We ran AM05 on an ultrathin sheet of GaBCO (remark: doubtful) and found that its E_vac − E_VBM is 5.95 eV.